Simulation summary

SiO2(101) (α-cristobalite, 4.9 single silanols/nm²), band of the rock of CH3 bonded to N (the highest in wavenumber of 3 such; 3 modes per cell) at the reacting site after the step O-H* + Mo(NMe2)4 → O-Mo(NMe2)3* + HNMe2, 1.6 nm² supercell | DFT-PBEsol (remark: not checked against measurements; the product may have lower forms; rough, from few k-points) | infrared intensity (per cell, summed over both in-plane directions) 9.1 km/mol